surface reaction c-C6(ads) → chain-C6(ads) on Ir(211), chain-C6: a chain of bare carbon atoms, ring-C6: a ring of bare carbon atoms
functional: optB88-vdW//rev-vdW-DF2
remark: not checked against measurements
ΔE_r (each adsorbed species calculated separately): -1.16 eV

Hf(NMe2)4 adsorbed on fluorinated monoclinic HfO2(001), with 7.6 bridging F per nm², coverage 0.95 per nm², intact
functional: r²SCAN+rVV10
remark: one of several forms of this termination; the surface is metastable, as it has a lower form
shortest Hf(adsorbate)-F(surface) bond length: 2.40 Å
shortest N(adsorbate)-Hf(surface) bond length: 2.25 Å
shortest Hf(adsorbate)-O(surface) bond length: 2.16 Å
maximum adsorption-induced Hf–N bond length change: 0.291 Å
maximum adsorption-induced C–N bond length change: 0.042 Å
maximum adsorption-induced C–H bond length change: -0.014 Å